Computed values

Si dangling bond (backed by two Si and one Ge) with added H near the interface of HfO2/SiO2 on Si0.5Ge0.5(001) strained to Si, 0.6 Å into the Si₀.₅Ge₀.₅ from interface 1, its upper (001) face against SiO₂ by r2SCAN meta-GGA (remark: one site in one model; this method missed its lab check) -> Si-H bond length (charge state 0) 1.492 Å, harmonic Si-H stretch wavenumber (charge state 0) 2161 cm-1, anharmonic Si-H stretch wavenumber (charge state 0) 2091 cm-1, harmonic Si-D stretch wavenumber (charge state 0) 1555 cm-1, anharmonic Si-D stretch wavenumber (charge state 0) 1518 cm-1